{"compound": "cubic SrTiO3", "space_group": "Pm-3m", "system": "Na on Ti's site", "method": "DD-RSH-CAM", "Δr(Na) from the lattice site, q = +1 [Å]": 0.18}